Computed values

| crystal | symmetry | case | method | r2SCAN+U O 1s BE range over all sites [eV] |
|---|---|---|---|---|
| Mn7FeO16(NO2) | P1 | element: O | r2SCAN+U, with a core hole | 6.90 |